DFT results

DFT-r2SCAN predicts that cubic PbCsBr₃ has a heat of formation of -1.59 eV per atom. MACE-MPA-0 (machine-learned potential) predicts that Nb₂KRbO₆ (#99) (1 + 1 superlattice) has a V/N of 16.8 A^3/atom. DFT-r2SCAN predicts that NiAuZn2 (P4/mmm) has a density of states within about 0.4 eV of the Fermi energy of 0.354 states/eV per atom. HSE06@PBE gives an ultrathin sheet of MoSe₂ (two layers, turned 180°, Se over a hollow) a calculated energy gap of 1.68 eV. LDA+SOC gives an ultrathin sheet of SiSSe a calculated Eg (direct) of 1.305 eV. DFT-PBEsol predicts that an ultrathin sheet of SnS₂ (two layers, parallel, S over a deeper S) has a calculated Eg (direct) of 1.664 eV. LAK predicts that Rh₂YLaAs₂ (#44) (1 + 1 superlattice) (remark: doubtful: it includes the strain energy of another functional's geometry) has a heat of formation of -1.17 eV per atom. PET-OMat-S (machine-learned potential) gives NiCoHf (#115) (2 + 2 superlattice) a V/N of 13.6 A^3/atom. DFT (LDA) predicts that SnP (#164) (remark: doubtful: it includes the strain energy of another functional's geometry) has a heat of formation of 0.02 eV per atom. DFT-r2SCAN gives MoZr₂HfC₂N₂ (#8) (1 + 1 superlattice) a V/N of 12.4 A^3/atom. DFT (LDA) gives CeYCu4Si2Ge2 (P4mm) (1 + 1 superlattice) a calculated energy gap of 0.00 eV. DFT (LDA) predicts that Al₂NiCo (#123) has a net magnetic moment μ of 0.11 μB per atom.